Computed values

Task: estimate the DFT (r2SCAN) result for W at the fcc Cu Σ5 (310)[001] symmetric tilt GB (0.81 nm² per solute atom) (remark: not checked against measurements).
Answer: free-surface segregation energy from a substitutional site in bulk Cu (negative if bound) (solute at its most stable site on either fracture surface) -0.41 eV